Calculated properties

Formula, Case, Method, Remark, Electromechanical coupling kt² [%]
wurtzite ZnO with In on 8.33% of the cation sites and compensating vacancies on 4.17% of the cation sites, "stress-free, one quasi-random Zn42In4O48 cell", PBEsol, "not checked against measurements; the gap is narrow, which makes responses unsure", 22.3
wurtzite ZnS doped with 4.17% Cd on the cation sites, "fully relaxed, single Zn46Cd2S48 SQS", HSE06, not checked against measurements, 0.3